An Al–Li defect pair (Al(Ga)–Li(Ga)) in β-gallium sesquioxide in C2/m (charge 0, spin 1, on the Ga site with 4 O at a mean 1.84 Å and the Ga site with 6 O at a mean 2.00 Å, about C1 symmetry, nucleus: Al with 6 O at 1.88 to 1.99 Å, part of the defect, 3.65 Å from the atom with the most spin) was studied in PBEsol on HSE06 geometries (remark: the isotropic part lacks core polarization), where its isotropic ²⁷Al hyperfine coupling a equals -8.82 MHz and its axial ²⁷Al hyperfine coupling b (A∥ = a + 2b) equals 0.40 MHz.
An Al–Li defect pair (Al(Ga)–Li(Ga)) in wurtzite gallium mononitride in P63mc (charge 0, spin 1, about C1 symmetry, nucleus: Al with 4 N at 1.84 to 1.92 Å, part of the defect, 3.86 Å from the atom with the most spin) was studied in HSE06 (remark: the isotropic part lacks core polarization), where its isotropic ²⁷Al hyperfine coupling a equals -1.38 MHz and its axial ²⁷Al hyperfine coupling b (A∥ = a + 2b) equals 0.23 MHz.
A C–Mg defect pair (C(N)–Mg(Al)) in wurtzite aluminium nitride in P63mc (charge -1, spin 1/2, about C3v symmetry, nucleus: Al with 4 N at 1.88 to 1.90 Å, 4.25 Å from the atom with the most spin, mean of 6 alike) was studied in r²SCAN on HSE06 geometries (remark: the isotropic part lacks core polarization), where its isotropic ²⁷Al hyperfine coupling a equals 0.94 MHz and its axial ²⁷Al hyperfine coupling b (A∥ = a + 2b) equals 0.45 MHz.
A Ga–Mg defect pair (Ga(Al)–Mg(Al)) in theta-aluminum(III) oxide (charge +1, spin 1, on the Al site with 4 O at a mean 1.77 Å and the Al site with 6 O at a mean 1.93 Å, about C1 symmetry, nucleus: Al with 4 O at 1.73 to 1.83 Å, 1.83 Å from the atom with the most spin) was studied in DD-PBE0 on HSE06 geometries (remark: the isotropic part lacks core polarization), where its isotropic ²⁷Al hyperfine coupling a equals -11.8 MHz and its axial ²⁷Al hyperfine coupling b (A∥ = a + 2b) equals 0.67 MHz.
Al on Ti's site next to interstitial H in rutile TiO2 in P42/mnm (charge +1, spin 1/2, about C1 symmetry, nucleus: Al with 6 O at 1.87 to 1.96 Å, part of the defect, 1.94 Å from the atom with the most spin) was studied in HSE06 (remark: the isotropic part lacks core polarization), where its isotropic ²⁷Al hyperfine coupling a equals -19.6 MHz and its axial ²⁷Al hyperfine coupling b (A∥ = a + 2b) equals 1.06 MHz.
An Al–Si defect pair (Al(Y)–Si(Y)) in cubic yttrium sesquioxide (charge 0, spin 1/2, on the Y site with 6 O at a mean 2.28 Å and the Y site with 6 O at a mean 2.28 Å, about C1 symmetry, nucleus: Al with 5 O at 1.84 to 2.08 Å, part of the defect, 5.55 Å from the atom with the most spin) was studied in DD-PBE0 on HSE06 geometries (remark: this charge is never the stable one; the isotropic part lacks core polarization), where its isotropic ²⁷Al hyperfine coupling a equals 1.64 MHz and its axial ²⁷Al hyperfine coupling b (A∥ = a + 2b) equals 0.07 MHz.
Al on Si's site next to Al on Si's site in HfSiO4 in I41/amd (charge -1, spin 1/2, about Cs symmetry, nucleus: Al with 4 O at 1.72 to 1.73 Å, part of the defect, 3.29 Å from the atom with the most spin) was studied in DD-PBE0 on HSE06 geometries (remark: this charge is never the stable one; the isotropic part lacks core polarization), where its isotropic ²⁷Al hyperfine coupling a equals -2.90 MHz and its axial ²⁷Al hyperfine coupling b (A∥ = a + 2b) equals 0.42 MHz.
An Al–Al defect pair (Al(Si)–Al(Si)) in 4H-carborundum (4H polytype, charge 0, spin 1, on the quasi-cubic site of Si and the quasi-cubic site of Si, about Cs symmetry, nucleus: Al with 4 C at 1.96 to 2.00 Å, part of the defect, 1.99 Å from the atom with the most spin, mean of 2 alike) was studied in PBEsol on HSE06 geometries (remark: the ground state is unsure; probably depends on the cell's size; the isotropic part lacks core polarization), where its isotropic ²⁷Al hyperfine coupling a equals -7.50 MHz and its axial ²⁷Al hyperfine coupling b (A∥ = a + 2b) equals 1.99 MHz.
An Al–Ga defect pair (Al(Si)–Ga(Si)) in low quartz (silicon(IV) oxide) (charge -1, spin 1/2, about C1 symmetry, nucleus: Al with 4 O at 1.70 to 1.82 Å, part of the defect, 1.82 Å from the atom with the most spin) was studied in DD-PBE0 on HSE06 geometries (remark: the isotropic part lacks core polarization), where its isotropic ²⁷Al hyperfine coupling a equals -25.0 MHz and its axial ²⁷Al hyperfine coupling b (A∥ = a + 2b) equals 1.21 MHz.